Simulation summary

1. AlN, nearest-neighbor Si_Al–Ge_Al pair, charge +1, spin 1/2, about Cs symmetry, nucleus: Al with 4 N at 1.88 to 1.90 Å, 6.21 Å from the atom with the most spin, mean of 2 alike: PBEsol on HSE06 geometries (remark: this charge is never the stable one) ²⁷Al C_Q 1.82 MHz, net unpaired spin inside the atomic Voronoi polyhedron 0.003 electrons